DFT (r2SCAN) gives Y2Rh3PdGe4 [P-4m2] a nearest neighbours (Rh–Ge) of 2.39 Å, a nearest neighbours (Pd–Ge) of 2.51 Å and a nearest neighbours (Y–Rh) of 3.17 Å.